Simulation summary

crystal & symmetry & case & functional & result \\
\hline
ordered HgTe0.5S0.5 & Imma & - & DFT-PBE & energy of formation -0.04 eV/atom \\
Zr4Al2CN & P-3m1 & ε_biax = -1.2% in the (0001) plane & DFT-PBEsol & density of states within about 0.2 eV of the Fermi level 0.384 states/eV per atom; energy relative to the unstrained cell 4.093 meV/atom; mean in-plane stress, positive in tension -3.168 GPa \\
ordered AlP0.25Sb0.75 & Pmm2 & ε_biax = +2% in the (001) plane & MACE-MPA-0+D3(BJ) (machine-learned potential) & volume 26.7 Å³/atom \\
HfSn3Se6S2 & - & atomically thin sheet & DFT-r2SCAN & mean electron mass 0.30 m_e \\